DFT results

## h-boron nitride in P63/mmc, missing B atom paired with an O-for-N substitution, at the measured lattice, charge 0, spin 1, about C2v symmetry, nucleus: N with 2 B at 1.40 Å, with the most spin, mean of 2 alike
r2SCAN on HSE06 geometries results
quadrupolar coupling constant CQ for nitrogen-14: 4.32 MHz
Voronoi atomic spin population ρ: 0.839 electrons

## wurtzite gallium nitride, Mg-for-Ga substitution paired with a Be-for-Ga substitution, charge -1, spin 1/2, about C1 symmetry, nucleus: N with 1 Be at 1.83 Å and 3 Ga at 1.94 to 1.96 Å, 2.79 Å from the atom with the most spin
PBEsol on HSE06 geometries results
remark: the sign means little, as η is near 1
quadrupolar coupling constant CQ for nitrogen-14: -0.54 MHz

## wurtzite aluminum nitride in P63mc, Zn-for-Al substitution, charge 0, spin 1/2, about C3v symmetry, nucleus: N with 3 Al at 1.85 to 1.89 Å and 1 Zn at 1.97 Å, 3.3 Å from the atom with the most spin, mean of 3 alike
r2SCAN on HSE06 geometries results
quadrupolar coupling constant CQ for nitrogen-14: 0.95 MHz
Voronoi atomic spin population ρ: 0.058 electrons

## diamond-cubic germanium in Fd-3m, substitutional N dopant paired with a substitutional In dopant, at the measured lattice, charge -1, spin 1/2, about C3v symmetry, nucleus: N with 3 Ge at 2.05 to 2.06 Å and 1 In at 2.32 Å, part of the defect, 2.05 Å from the atom with the most spin
r2SCAN on HSE06 geometries results
remark: the cell is far too small for this state; sensitive to the k-mesh
quadrupolar coupling constant CQ for nitrogen-14: -1.86 MHz
Voronoi atomic spin population ρ: 0.060 electrons

## bixbyite In2O3 in Ia-3, N on O's site next to Ti on In's site, charge +3, spin 1/2, on the In site with 6 O at a mean 2.19 Å, about C1 symmetry, nucleus: N with 1 O at 1.34 Å, 1 Ti at 1.97 Å and 1 In at 2.52 Å, part of the defect and with the most spin
r2SCAN on HSE06 geometries results
quadrupolar coupling constant CQ for nitrogen-14: -5.51 MHz
Voronoi atomic spin population ρ: 0.632 electrons

## beta-Si3N4 in P63/m, Bi on Si's site, charge 0, spin 1/2, about Cs symmetry, nucleus: N with 2 Si at 1.70 Å and 1 Bi at 2.09 Å, 3.32 Å from the atom with the most spin
r2SCAN on HSE06 geometries results
remark: this charge is never the stable one
quadrupolar coupling constant CQ for nitrogen-14: -2.53 MHz
Voronoi atomic spin population ρ: 0.088 electrons

## sinoite (disilicon dinitride oxide), Co-for-Si substitution, charge 0, spin 5/2, about C1 symmetry, nucleus: N with 2 Si at 1.72 Å and 1 Co at 1.81 Å, 1.81 Å from the atom with the most spin
r2SCAN on HSE06 geometries results
quadrupolar coupling constant CQ for nitrogen-14: -0.37 MHz
Voronoi atomic spin population ρ: 0.444 electrons

## hexagonal lanthanum oxide in P-3m1, N-for-O substitution paired with a Ge-for-La substitution, charge +1, spin 1/2, on the O site with 4 La at a mean 2.39 Å, about C1 symmetry, nucleus: N with 1 Ge at 1.83 Å and 4 La at 2.61 to 3.26 Å, part of the defect and with the most spin
DD-PBE0 on HSE06 geometries results
remark: this charge is never the stable one; the sign means little, as η is near 1
quadrupolar coupling constant CQ for nitrogen-14: 4.69 MHz

## monoclinic gallium oxide, Ga self-interstitial paired with a N-for-O substitution, charge +1, spin 1/2, on the O site with 3 Ga at a mean 1.87 Å, about Cs symmetry, nucleus: N with 4 Ga at 1.87 to 1.98 Å, part of the defect, 1.96 Å from the atom with the most spin
r2SCAN on HSE06 geometries results
remark: this charge is never the stable one
quadrupolar coupling constant CQ for nitrogen-14: -1.26 MHz
Voronoi atomic spin population ρ: -0.002 electrons